First-principles data

Q: What does PBE give for orthorhombic LaSc3N4 (Cmmm, orthorhombic) (Imma atomic arrangement with 42% mixed pairs)?
A: The density is 5.139 g/cm³, the mean distance to the nearest neighbour is 2.320 Å, the lattice constant a is 6.733 Å, the lattice constant b is 9.488 Å and the lattice constant c is 3.336 Å.

Task: estimate the WC result for tetragonal Na2ScBiSb (P4/nmm, tetragonal) ((001) biaxial strain, ε = +2.4%).
Answer: density of states within about 0.2 eV of the Fermi level 0.907 states/eV per atom

Q: What does PBEsol give for LaPbAlTiO6 (P42/mmc) (remark: doubtful)?
A: The mean electron mass is 1.33 m_e.

Task: estimate the PBE0@PBE result for trigonal CdZn3Te4 (P3m1, trigonal).
Answer: calculated band gap 2.51 eV

Task: estimate the GFN1-xTB (tight binding) result for monoclinic SbB7N8 (Cm, monoclinic) (uniaxial [010] strain of -1.5%).
Answer: energy relative to the unstrained cell 5.309 meV/atom and uniaxial stress, positive in tension -10.40 GPa

Task: estimate the r2SCAN result for monoclinic InB5P6 (Cm, monoclinic).
Answer: density of states within about 0.4 eV of the Fermi level 0.088 states/eV per atom

Q: What does HSE06@PBE give for orthorhombic CdInAlO4 (Imma, orthorhombic)?
A: The calculated smallest direct gap is 2.869 eV.

Task: estimate the PBE result for tetragonal Mg2PdZn (P4/mmm, tetragonal) (uniaxial [001] strain of +1%).
Answer: volume 17.1 Å³/atom